Simulation summary

1. single Ir interstitial in amorphous SiOₓ, x = 1.75, defect charge -1, E_F at mid-gap, mean over cells (lowest-energy site in each): r2SCAN+rVV10 on r2SCAN geometries (remark: not checked against measurements; the glass is a bond-switching model) solution energy (against bulk Ir) 2.73 eV, solution energy (against a free Ir atom) -4.85 eV
2. V2AlC (vanadium aluminum carbide) (space group P6_3/mmc), N at a vacancy trap on the V sublattice, N adjacent to 3 Al and 2 V, including the cost of creating the V vacancy, relative to gas-phase N2 and pure vanadium: r2SCAN (remark: not checked against measurements) solution energy (without zero-point energy) 2.86 eV, solution energy (with zero-point energy) 2.89 eV